crystal  symmetry  theory  cell volume per atom [Å^3/atom]
Al2HfN3  P-3m1, no. 164  r2SCAN meta-GGA  11